Simulation summary

GW (G₀W₀@PBE) predicts that BaPbSn2O6 (Amm2) has a theoretical Eg of 1.69 eV.